First-principles data

When IrCoNiAl3 [P3m1, No. 156] is calculated with PBEsol, the volume is 12 A^3/atom.

We ran vdW-DF-cx on Sr2HfRuO6 [C2/m, No. 12] (+3% equibiaxial strain in (001)) and found that its total magnetic moment per atom is 0.2 μB per atom.

When calcite-type SrCO3 (ε_[1-100] = -1.5%, uniaxial) is calculated with r²SCAN (remark: doubtful), the hole effective mass mh* harmonically averaged over directions is 2.621 m_e.

We ran optB88-vdW on YScIn2N4 [Cm, No. 8] and found that its calculated bandgap is 0.9 eV.